DFT results

With RPBE, we obtain for the (11-21) surface of HfOsP (P-62m) a N adsorption energy (RPBE) of -0.84 eV.